VPd2Pt2 (P4/m), 1 + 1 superlattice by r²SCAN => crystal density 14.85 g cm⁻³, average distance from each atom to its closest neighbor 2.710 Å, unit cell dimension a 6.170 Å, lattice constant c 3.842 Å, avg. distance from Pt to its 12 NNs 2.750 Å, avg. distance from Pd to its 12 NNs 2.747 Å
CeAuSbBi (Pmm2) by PBEsol => crystal density 11.19 g cm⁻³, average distance from each atom to its closest neighbor 3.049 Å, unit cell dimension a 4.504 Å, unit-cell edge length b 4.508 Å, lattice constant c 9.760 Å, avg. distance from Ce to its 12 NNs 3.291 Å
ordered Ba<sub>0.5</sub>Sr<sub>0.5</sub>CaAg (Amm2), SL with (m, n) = (1, 1) by r²SCAN => crystal density 4.044 g cm⁻³, average distance from each atom to its closest neighbor 3.224 Å, unit cell dimension a 5.927 Å, unit-cell edge length b 3.901 Å, lattice constant c 18.50 Å, avg. distance from Sr to its 14 NNs 3.818 Å
ordered SrPt<sub>2</sub>Sn<sub>0.5</sub>Ge<sub>0.5</sub>Si (P-4m2), SL with (m, n) = (1, 1) by r²SCAN => crystal density 10.11 g cm⁻³, average distance from each atom to its closest neighbor 2.652 Å, unit cell dimension a 4.387 Å, lattice constant c 10.27 Å, avg. distance from Ge to its 4 NNs 2.687 Å, avg. distance from Sn to its 4 NNs 2.687 Å
ordered ZrTe<sub>0.5</sub>Se<sub>0.5</sub> (P2<sub>1</sub>/c), SL with (m, n) = (2, 2) by r²SCAN => crystal density 7.093 g cm⁻³, average distance from each atom to its closest neighbor 2.778 Å, unit cell dimension a 7.445 Å, unit-cell edge length b 6.761 Å, lattice constant c 7.237 Å, conventional unit cell angle β 90.05 °
HfLi2Ag2Hg (Cm) by r²SCAN => crystal density 9.347 g cm⁻³, average distance from each atom to its closest neighbor 2.762 Å, unit cell dimension a 10.07 Å, unit-cell edge length b 3.174 Å, lattice constant c 7.130 Å, conventional unit cell angle β 108.3 °
K2AlRhSeS3 (Cm), 2 + 2 superlattice by HSE06 => crystal density 3.791 g cm⁻³, average distance from each atom to its closest neighbor 2.601 Å, unit cell dimension a 15.75 Å, unit-cell edge length b 3.678 Å, lattice constant c 12.61 Å, conventional unit cell angle β 113.2 °
ScYN<sub>2</sub> (P4/mmm), SL with (m, n) = (1, 1) by r²SCAN => crystal density 5.102 g cm⁻³, average distance from each atom to its closest neighbor 2.357 Å, unit cell dimension a 3.343 Å, lattice constant c 4.715 Å, avg. distance from Sc to its 6 NNs 2.362 Å, avg. distance from Y to its 6 NNs 2.362 Å
AuSn (P6/mmm), SL with (m, n) = (1, 1) by r²SCAN => crystal density 11.41 g cm⁻³, average distance from each atom to its closest neighbor 2.804 Å, unit cell dimension a 3.076 Å, lattice constant c 5.607 Å, avg. distance from Sn to its 8 NNs 3.008 Å, avg. distance from Au to its 8 NNs 3.008 Å [lab value: AuSn (NiAs type, P63/mmc): density 11.6 g/cm³]
TiTa (P4/mmm), SL with (m, n) = (3, 3) by r²SCAN => crystal density 10.80 g cm⁻³, average distance from each atom to its closest neighbor 2.830 Å, unit cell dimension a 3.360 Å, lattice constant c 9.353 Å, avg. distance from Ta to its 8 NNs 2.866 Å, avg. distance from Ti to its 8 NNs 2.817 Å
AuNiIr<sub>3</sub> (P2/m), SL with (m, n) = (1, 1) by r²SCAN => crystal density 19.33 g cm⁻³, average distance from each atom to its closest neighbor 2.695 Å, unit cell dimension a 4.699 Å, unit-cell edge length b 2.740 Å, lattice constant c 11.21 Å, conventional unit cell angle β 97.66 °
Mo6AlPt (Pm-3), 1 + 1 superlattice by r²SCAN => crystal density 10.78 g cm⁻³, average distance from each atom to its closest neighbor 2.526 Å, unit cell dimension a 4.972 Å, avg. distance from Al to its 12 NNs 2.770 Å, avg. distance from Pt to its 12 NNs 2.790 Å
CoFeRu<sub>4</sub>Sc<sub>6</sub> (Pmma), SL with (m, n) = (2, 2) by PBEsol => crystal density 6.997 g cm⁻³, average distance from each atom to its closest neighbor 2.706 Å, unit cell dimension a 4.437 Å, unit-cell edge length b 3.163 Å, lattice constant c 26.68 Å, avg. distance from Co to its 8 NNs 2.713 Å
PbSnAuSr (C2/m), SL with (m, n) = (2, 2) by r²SCAN => crystal density 8.686 g cm⁻³, average distance from each atom to its closest neighbor 2.960 Å, unit cell dimension a 20.55 Å, unit-cell edge length b 4.781 Å, lattice constant c 9.501 Å, conventional unit cell angle β 90.38 °
Co2HfSiGe (I4mm), 3 + 3 superlattice by r²SCAN => crystal density 9.712 g cm⁻³, average distance from each atom to its closest neighbor 2.370 Å, unit cell dimension a 3.733 Å, lattice constant c 29.23 Å, avg. distance from Si to its 5 NNs 2.241 Å, avg. distance from Ge to its 5 NNs 2.304 Å
ordered Cs<sub>0.5</sub>Rb<sub>1.5</sub>PtBiSb (Cm), SL with (m, n) = (2, 2) by HSE06 => crystal density 6.210 g cm⁻³, average distance from each atom to its closest neighbor 3.048 Å, unit cell dimension a 14.60 Å, unit-cell edge length b 7.593 Å, lattice constant c 13.90 Å, conventional unit cell angle β 90.01 °
GaAuZr (P6<sub>3</sub>/mmc) by r²SCAN => crystal density 10.91 g cm⁻³, average distance from each atom to its closest neighbor 2.725 Å, unit cell dimension a 4.462 Å, lattice constant c 6.321 Å, avg. distance from Au to its 11 NNs 2.926 Å
ordered Rb<sub>0.5</sub>K<sub>0.5</sub>NbO<sub>3</sub> (Amm2), SL with (m, n) = (1, 1) by HSE06 => crystal density 5.056 g cm⁻³, average distance from each atom to its closest neighbor 2.057 Å, unit cell dimension a 7.901 Å, unit-cell edge length b 5.793 Å, lattice constant c 5.833 Å, avg. distance from K to its 12 NNs 2.856 Å
SnPd<sub>3</sub> (Pmmn) by r²SCAN => crystal density 11.31 g cm⁻³, average distance from each atom to its closest neighbor 2.792 Å, unit cell dimension a 4.632 Å, unit-cell edge length b 5.769 Å, lattice constant c 4.811 Å, avg. distance from Pd to its 12 NNs 2.836 Å
IrCoW<sub>2</sub> (Pmma), SL with (m, n) = (2, 2) by r²SCAN => crystal density 18.35 g cm⁻³, average distance from each atom to its closest neighbor 2.630 Å, unit cell dimension a 4.394 Å, unit-cell edge length b 10.79 Å, lattice constant c 4.726 Å, avg. distance from Ir to its 12 NNs 2.733 Å
Nb2AgRuIr2Cu2 (Pmmm), 2 + 2 superlattice by r²SCAN => crystal density 12.83 g cm⁻³, average distance from each atom to its closest neighbor 2.651 Å, unit cell dimension a 3.662 Å, unit-cell edge length b 4.089 Å, lattice constant c 15.67 Å, avg. distance from Ru to its 12 NNs 2.755 Å
Ga<sub>2</sub>In<sub>2</sub>PN<sub>2</sub>Sb (C2), SL with (m, n) = (1, 1) by r²SCAN => crystal density 5.946 g cm⁻³, average distance from each atom to its closest neighbor 2.182 Å, unit cell dimension a 7.576 Å, unit-cell edge length b 10.58 Å, lattice constant c 5.280 Å, conventional unit cell angle β 133.5 °
ordered Hf<sub>0.5</sub>Ti<sub>0.5</sub>S<sub>2</sub> (P-6m2), SL with (m, n) = (1, 1) by r2SCAN+D3(BJ) => crystal density 4.734 g cm⁻³, average distance from each atom to its closest neighbor 2.498 Å, unit cell dimension a 3.431 Å, avg. distance from Ti to its 6 NNs 2.468 Å, avg. distance from Hf to its 6 NNs 2.528 Å
RbCsKCu3P2 (R3m), 1 + 1 superlattice by HSE06 => crystal density 3.946 g cm⁻³, average distance from each atom to its closest neighbor 2.744 Å, unit cell dimension a 6.064 Å, lattice constant c 20.23 Å, avg. distance from K to its 14 NNs 3.608 Å, avg. distance from Cs to its 14 NNs 3.614 Å